Simulation summary

3C-SiC, silicon vacancy paired with interstitial hydrogen (V_Si–Hᵢ), 3C polytype, charge -1, spin 1, about C3v symmetry, nucleus: C with 4 Si at 1.87 to 1.91 Å, 2.97 Å from the atom with the most spin, mean of 3 alike / HSE06 / A_iso(¹³C): 5.12 MHz / ¹³C anisotropic hyperfine parameter b (A∥ = a + 2b): 1.38 MHz / net spin within the atom's Voronoi cell: 0.024 electrons / s-projected spin magnetization within the atom's PAW sphere: 0.002 electrons / l = 1 component of the spin population in the atom's PAW sphere: 0.013 electrons
diamond (C), vacancy (VC), charge +1, spin 1/2, about C2v symmetry, nucleus: C with 3 C at 1.48 to 1.50 Å, with the most spin, mean of 2 alike / DD-PBE0 on HSE06 geometries / A_iso(¹³C): 161 MHz / ¹³C anisotropic hyperfine parameter b (A∥ = a + 2b): 51.6 MHz / net spin within the atom's Voronoi cell: 0.482 electrons